Simulation summary

Nᵢ in α-aluminium oxide (charge +2, spin 1/2, about C1 symmetry, nucleus: Al with 6 O at 1.84 to 2.03 Å, 2.6 Å from the atom with the most spin) was studied in PBEsol on HSE06 geometries (remark: a lower, rearranged state exists; the isotropic part lacks core polarization), where its isotropic hyperfine parameter a for ²⁷Al equals 22.0 MHz and its ²⁷Al dipolar hyperfine coupling b (A_∥ = a_iso + 2b) equals 1.92 MHz.
Within r²SCAN on HSE06 geometries, interstitial H in wurtzite AlN in P63mc (charge 0, spin 1/2, about C3v symmetry, nucleus: Al with 4 N at 1.88 to 1.90 Å, 3.96 Å from the atom with the most spin, mean of 3 alike) (remark: this charge is never the stable one; the isotropic part lacks core polarization) is found to have an isotropic hyperfine parameter a for ²⁷Al of 30.0 MHz and a ²⁷Al dipolar hyperfine coupling b (A_∥ = a_iso + 2b) of 2.80 MHz.
The Al(Hf)–V(O) pair in hafnium zirconate in Pc, #7 (polar orthorhombic phase, Hf and Zr in alternate (001) planes, charge 0, spin 1/2, on the O site with 2 Hf and 2 Zr at a mean 2.19 Å, about C1 symmetry, nucleus: Al with 6 O at 1.90 to 2.14 Å, part of the defect, 3.79 Å from the atom with the most spin) was studied in r²SCAN on HSE06 geometries (remark: the isotropic part lacks core polarization), where its isotropic hyperfine parameter a for ²⁷Al equals 0.90 MHz and its ²⁷Al dipolar hyperfine coupling b (A_∥ = a_iso + 2b) equals 0.35 MHz.